Computed values

With r2SCAN+rVV10, we obtain for Ir(111) in contact with ZrO2(001) (baddeleyite type) (remark: this method failed a lab check: a work of adhesion's change between two substrates) a W_sep of 1.45 J/m², a min(W_sep, 2γ_metal) of 1.45 J/m² and a contact angle θ of 120 degrees.